{"formula": "amorphous SiO2 with 4.1 OH per nm²", "case": "band of the Si-O stretch of OH bonded to Si (mixed with the bend of OH bonded to Si; the highest in wavenumber of 3 such; one mode per cell) at the reacting site after the step O-H* + HfCl4 → O-HfCl3* + HCl, 1.5 nm² cell", "xc": "rev-vdW-DF2", "remark": "such values missed their lab check in r2SCAN+rVV10; one small patch, and a learned potential made the glass; the product may have lower forms", "harmonic wavenumber [cm-1]": 1046}